| Compound | Symmetry | Functional | Lattice constant a [Å] | Unit cell dimension c [Å] | Mass density [g cm⁻³] | Average nearest-neighbor distance [Å] |
|---|---|---|---|---|---|---|
| Bi<sub>2</sub>BrLaO<sub>4</sub> | P4/mmm | HSE06 hybrid DFT | 3.962 | 9.427 | 7.865 | 2.435 |